With r2SCAN+U shifted to the HSE06 gap, we obtain for Bi17W3O33 in P1, no. 1 a direct absorption edge (α = 10 μm⁻¹) of 2.02 eV. Calculations on Li3Fe(CO3)(PO4) in P2_1/m, no. 11 with r2SCAN+U shifted to the HSE06 gap yield a direct absorption edge (α = 10 μm⁻¹) of 6.34 eV. Calculations on C10H10Br2Cl4N2O2U in C2/m, no. 12 with r2SCAN shifted to the HSE06 gap with spin–orbit coupling yield a direct absorption edge (α = 10 μm⁻¹) of 4.47 eV. Calculations on NpO3F2 in C2/m with r2SCAN+rVV10 shifted to the HSE06 gap yield a direct absorption edge (α = 10 μm⁻¹) of 2.75 eV. With r2SCAN+rVV10 shifted to the HSE06 gap, we obtain for Pr6RuBr10 in P-1, no. 2 (remark: 4f levels left out) a direct absorption edge (α = 10 μm⁻¹) of 1.93 eV. With r2SCAN+rVV10 shifted to the HSE06 gap, we obtain for WMo2Se2S4 in P3m1, no. 156 a direct absorption edge (α = 10 μm⁻¹) of 2.32 eV. Calculations on RbSe3S in P-1 with r2SCAN+rVV10 shifted to the HSE06 gap yield a direct absorption edge (α = 10 μm⁻¹) of 1.13 eV. Calculations on CsTi(C2O4)2·5H2O in P21/m with r2SCAN+U+rVV10 shifted to the HSE06 gap yield a direct absorption edge (α = 10 μm⁻¹) of 6.23 eV. With r2SCAN shifted to the HSE06 gap, we obtain for CsBa2Ni2H11 in I4/mmm a direct absorption edge (α = 10 μm⁻¹) of 1.44 eV and a linear absorption coefficient (direct transitions, 589 nm) of 26 per μm. Calculations on CsAlGeSe3 in Cmcm, no. 63 with r2SCAN+rVV10 shifted to the HSE06 gap yield a direct absorption edge (α = 10 μm⁻¹) of 2.03 eV and a linear absorption coefficient (direct transitions, 589 nm) of 14 per μm. With r2SCAN+rVV10 shifted to the HSE06 gap, we obtain for K2CuCl3 in Pnma, no. 62 a direct absorption edge (α = 10 μm⁻¹) of 5.17 eV. Calculations on C5H11Cl2NO2PtS in P1, no. 1 with r2SCAN+rVV10 shifted to the HSE06 gap yield a direct absorption edge (α = 10 μm⁻¹) of 5.62 eV. With r2SCAN+rVV10 shifted to the HSE06 gap, we obtain for YAsTe in Pnma, no. 62 a direct absorption edge (α = 10 μm⁻¹) of 1.11 eV. Calculations on Mn4(P4O13)(PO4)(P2O7) in P-1, no. 2 with r2SCAN+U shifted to the HSE06 gap yield a direct absorption edge (α = 10 μm⁻¹) of 3.40 eV. With r2SCAN+rVV10 shifted to the HSE06 gap, we obtain for C6H4CdN4S2 in P2_1/m, no. 11 a direct absorption edge (α = 10 μm⁻¹) of 4.22 eV. Calculations on C12H14Br2N2PdS in P-1, no. 2 with r2SCAN+rVV10 shifted to the HSE06 gap yield a direct absorption edge (α = 10 μm⁻¹) of 4.75 eV.